DFT results

compound; symmetry; system; method; remark; result
rock-salt ZnO; Fm-3m; +1% uniaxial strain along [001], other dimensions held; HSE06; -; lowest optical phonon at the zone centre (negative if imaginary) 200.7 cm⁻¹
TaNbC; P31m; -; SevenNet-0 (machine-learned potential); -; lowest optical phonon at the zone centre (negative if imaginary) 85.66 cm⁻¹
Ba2SnOS3; Immm; -; r2SCAN+D3(BJ); -; lowest optical phonon at the zone centre (negative if imaginary) -38.72 cm⁻¹
Na5Ge2; R-3m; -; HSE06; -; lowest optical phonon at the zone centre (negative if imaginary) 54.72 cm⁻¹
Ni2CuIn3; P-3m1; -; HSE12s; -; lowest optical phonon at the zone centre (negative if imaginary) 77.39 cm⁻¹
NaBaTeF; P4/nmm; -; r2SCAN+D3(BJ)-ATM; -; "lowest optical phonon at the zone centre (negative if imaginary) 63.74 cm⁻¹; mean electronic relative permittivity 4.160; long-wavelength refractive index (mean over directions) 2.040; birefringence (extraordinary less ordinary index) -0.097"
Pd2B; Pnnm; +2% uniaxial strain along [001], other dimensions held; r2SCAN; -; lowest optical phonon at the zone centre (negative if imaginary) 87.90 cm⁻¹
NaCl-type CdS; -; +1% biaxial strain in the (110) plane, other dimensions held; rVV10; -; lowest optical phonon at the zone centre (negative if imaginary) 103.4 cm⁻¹
KLuPo2; P63/mmc; -; r2SCAN; -; "lowest optical phonon at the zone centre (negative if imaginary) 20.94 cm⁻¹; mean electronic relative permittivity 6.885; long-wavelength refractive index (mean over directions) 2.624"
Ra2LaSbO6; R-3; -; r2SCAN; doubtful; "lowest optical phonon at the zone centre (negative if imaginary) 34.15 cm⁻¹; mean electronic relative permittivity 4.063; long-wavelength refractive index (mean over directions) 2.016"
TaCuGa2; P4/mmm; -; PBEsol; -; "lowest optical phonon at the zone centre (negative if imaginary) 112.0 cm⁻¹; resistivity from phonons at 300 K (in the basal plane) 8.944 μΩ cm; resistivity from phonons at 300 K (along c) 7.448 μΩ cm; electron-phonon coupling constant λ 0.200; electrons' mean free path at 300 K 19.26 nm"
Cd2Ga2S5; P-3m1; on the lattice of Mg2Ga2S5; BEEF-vdW; -; lowest optical phonon at the zone centre (negative if imaginary) 39.70 cm⁻¹